Simulation summary

| formula | space group | system | functional | density of states within about 0.4 eV of the Fermi level [states/eV per atom] |
|---|---|---|---|---|
| Mg3ZrIr4 | P4/mmm | substitutional ruthenium on the iridium site, 1 in every 16 substituted | MS-B86bl | 0.496 |